PBEsol predicts that tetragonal ZnCoCs6Cl10 [I-42m, #121] (at 3 GPa) has a lattice parameter along the a axis of 8.640 angstrom, a cell parameter along the c axis of 13.80 angstrom, a crystallographic density D_x of 4.113 g cm⁻³, a mean nearest-neighbour (NN) spacing of 2.696 angstrom, a min. Cs–1NN distance of 3.229 angstrom and a longest center-to-vertex distance in the Cs coordination polyhedron of 3.535 angstrom.